At the RPBE//rev-vdW-DF2 level, cleavage of oxygen from surface-bound CH3O, with CH3 and O both staying adsorbed, on NbSi2(10-12) terminated by silicon (remark: a structure isn't fully relaxed; the surface itself rearranges) shows an activation barrier from the adsorbed reactant of 1.47 eV.
At the HSE06-D3//r2SCAN+rVV10 level, AlCl3 adsorbed on Si0.5Ge0.5(100)-(2×1), with one Cl on each dimer atom (coverage 0.82 per nm², intact) (remark: not checked against measurements; one random arrangement of the alloy) shows an adsorption energy (against half a free Al2Cl6 molecule) of 0.02 eV.
At the r2SCAN+rVV10 level, a single oxygen atom adsorbed on a suspended BiOCl monolayer (remark: the same atoms are lower as another defect; such values missed their lab check) shows a transition level above valence band (0/-1) of 1.44 eV, a transition level below conduction band (0/-1) of 1.76 eV, a transition level relative to the vacuum level (0/-1) of -6.27 eV, a transition level above valence band (-1/-2) of 2.03 eV, a transition level below conduction band (-1/-2) of 1.17 eV and a transition level relative to the vacuum level (-1/-2) of -5.68 eV.
At the r2SCAN meta-GGA level, an O atom (bonded to 1 Ga and 3 Zn; 3.75 Å from the defect) at interstitial H (charge -1; as a hydroxyl; nearest metals Ga at 2.4 Å, Zn at 2.5 Å, In at 3.1 Å, Ga at 3.4 Å and Zn at 3.6 Å) in low-density amorphous InGaZnO4 (5.53 g/cm³) (remark: not checked against measurements; a learned potential made the glass; metals trap two of the electrons, and in HSE06 such forms are almost never as stable as charge +1; includes a lasting rearrangement of the glass; without the cell's charged background, about 0.2 eV higher per unit of positive charge; with the core hole its sign may differ) shows an initial-state O 1s binding-energy shift (relative to its element's mean in the defect-free film) of 0.07 eV and an initial-state O 1s binding-energy shift (relative to the same atom without the defect) of -0.08 eV.